Calculated properties

Within r²SCAN+rVV10, the band of the bend of OH bonded to Si (mixed with the bend of CH bonded to two C and Hf; the higher in wavenumber of 2 such; one mode per cell) at the reacting site after the step O-H* + Hf(MeCp)2Me(OMe) → O-Hf(MeCp)2(OMe)* + CH4 on α-cristobalite SiO2(101) with a single-silanol density of 4.9 nm⁻² (in-plane cell area of 1.6 nm²) (remark: the product may have lower forms) is found to have a contribution of the assigned motion to the band of 40 %.
The band of the wag of CH2 bonded to C and N (mixed with the umbrella of CH3 bonded to C; 3 modes per cell) at the reacting site after the step Hf(NEtMe)4 → Hf(NEtMe)3* + NEtMe* on p(2×2) asymmetric-dimer phase of bare Si(100) (in-plane cell area of 1.2 nm²) was studied in r²SCAN+rVV10 (remark: the product may have lower forms), where its contribution of the assigned motion to the band equals 62 %.